First-principles data

Q: What does rev-vdW-DF2 on r2SCAN+rVV10 geometries give for one Nb adatom on unsupported graphene with a divacancy whose 4 edge carbons are replaced in alternation by N and O (remark: not checked against measurements; leaving the opening costs more)?
A: The barrier to cross the sheet from its most stable binding site is 2.89 eV.

Q: What does HSE06+rVV10 on r2SCAN+rVV10 geometries give for one Pd atom on free-standing monolayer GaS with one S vacancy in the upper face (remark: not checked against measurements)?
A: The barrier to cross the sheet from its most stable binding site is 3.14 eV.